Calculated properties

When fcc elemental rhodium is calculated with PBE, the D(E) averaged from about 0.2 eV below to about 0.2 eV above E_F is 1.363 states/eV per atom and the Fermi velocity averaged over the Fermi surface is 5.872 10⁵ m/s.
When the (1 0 1) surface of potassium iron arsenide (KFe2As2) in I4/mmm (film thickness 7.1 Å) is calculated with revPBE, the D(E) averaged from about 0.2 eV below to about 0.2 eV above E_F is 0.644 states/eV per atom, the degree of spin polarisation around E_F is -46.23 % and the maximum spin magnetic moment on a single atom is 2.243 μ_B.
When a (100)-oriented film of Fe-Co-Ni compound FeCo2Ni2 (thickness ≈ 11 Å, indices referred to the ordered cell, Cu substituted for the outermost Co) is calculated with PBEsol, the D(E) averaged from about 0.2 eV below to about 0.2 eV above E_F is 0.991 states/eV per atom, the degree of spin polarisation around E_F is -65.93 % and the maximum spin magnetic moment on a single atom is 2.654 μ_B.
We ran PBEsol on the (0001) surface of Ag (metallic silver) in R-3m (film thickness 4.7 Å) and found that its D(E) averaged from about 0.2 eV below to about 0.2 eV above E_F is 0.291 states/eV per atom.
When a (010) film of Ga (about 12 Å thick) is calculated with r²SCAN, the D(E) averaged from about 0.2 eV below to about 0.2 eV above E_F is 0.561 states/eV per atom.
We ran PBE on Ni2InSb in Pmn21 and found that its D(E) averaged from about 0.2 eV below to about 0.2 eV above E_F is 0.382 states/eV per atom.
When the Co-Al compound CoAl4 in R-3m is calculated with PW91, the D(E) averaged from about 0.2 eV below to about 0.2 eV above E_F is 0.512 states/eV per atom, the degree of spin polarisation around E_F is -16.55 % and the maximum spin magnetic moment on a single atom is 0.615 μ_B.
When the (1 1 0) surface of lead germanide (PbGe) in F-43m (film thickness 13.7 Å) is calculated with AM05 (remark: doubtful), the D(E) averaged from about 0.2 eV below to about 0.2 eV above E_F is 0.199 states/eV per atom.
When the (1 0 0) surface of titanium tantalum cobalt silicide (TiTaCo2Si2) in Pmn21 (film thickness 5.5 Å) is calculated with PBEsol, the D(E) averaged from about 0.2 eV below to about 0.2 eV above E_F is 0.903 states/eV per atom.
We ran LDA on tantalum tungsten sulfide (TaWS4) in Cm and found that its D(E) averaged from about 0.2 eV below to about 0.2 eV above E_F is 0.389 states/eV per atom.
When the (1 1 0) surface of B2 iron monoaluminide (film thickness 6.0 Å) is calculated with LDA, the D(E) averaged from about 0.2 eV below to about 0.2 eV above E_F is 1.296 states/eV per atom, the degree of spin polarisation around E_F is -62.48 % and the maximum spin magnetic moment on a single atom is 1.483 μ_B.
When the (1 0 0) surface of orthorhombic Ag3Sn (film thickness 9.5 Å) is calculated with LDA, the D(E) averaged from about 0.2 eV below to about 0.2 eV above E_F is 0.269 states/eV per atom.
We ran LDA on the (0 1 0) surface of zirconium titanium nitride (ZrTi5N6) in C2/m (film thickness 13.7 Å) and found that its D(E) averaged from about 0.2 eV below to about 0.2 eV above E_F is 0.426 states/eV per atom.
We ran PBEsol on the (1 0 0) surface of TiSi (titanium monosilicide) in Cmmm (film thickness 3.6 Å) (remark: doubtful) and found that its D(E) averaged from about 0.2 eV below to about 0.2 eV above E_F is 1.016 states/eV per atom.
We ran RPBE on the Cu-Zn compound Cu4Zn in I4/m and found that its D(E) averaged from about 0.2 eV below to about 0.2 eV above E_F is 0.291 states/eV per atom.
We ran r2SCAN+rVV10 on the (0 0 1) surface of ZrRuP (zirconium ruthenium phosphide) in Pnma (film thickness 3.6 Å) and found that its D(E) averaged from about 0.2 eV below to about 0.2 eV above E_F is 0.574 states/eV per atom.
When the (10-10) surface of Ru-Co compound RuCo in P-3m1 (film thickness 9.2 Å) is calculated with PBE, the D(E) averaged from about 0.2 eV below to about 0.2 eV above E_F is 1.209 states/eV per atom, the degree of spin polarisation around E_F is -12.78 % and the maximum spin magnetic moment on a single atom is 1.778 μ_B.
We ran optB88-vdW on the (1 0 0) surface of V-Ir compound VIr3 in I4/mmm (film thickness 7.6 Å) and found that its D(E) averaged from about 0.2 eV below to about 0.2 eV above E_F is 0.963 states/eV per atom.
When TiPdSi2 in Pmc21 is calculated with optB88-vdW, the D(E) averaged from about 0.2 eV below to about 0.2 eV above E_F is 0.417 states/eV per atom.
When the (100) surface of MnP-type NiSi in Pnma (7.7 Å film) is calculated with PBE (remark: doubtful), the D(E) averaged from about 0.2 eV below to about 0.2 eV above E_F is 0.569 states/eV per atom.
When ordered NiGe0.5Si0.5 in P21 is calculated with PBEsol, the D(E) averaged from about 0.2 eV below to about 0.2 eV above E_F is 0.389 states/eV per atom.
We ran PBE on HfVS4 in P2/m and found that its D(E) averaged from about 0.2 eV below to about 0.2 eV above E_F is 0.463 states/eV per atom, its degree of spin polarisation around E_F is 85.30 % and its maximum spin magnetic moment on a single atom is 0.988 μ_B.
When tungsten molybdenum nitride (WMoN) in P2/m is calculated with PBE, the D(E) averaged from about 0.2 eV below to about 0.2 eV above E_F is 0.564 states/eV per atom.
We ran BLYP on ordered Hf0.5Ti0.5Si2 in Amm2 and found that its D(E) averaged from about 0.2 eV below to about 0.2 eV above E_F is 0.217 states/eV per atom.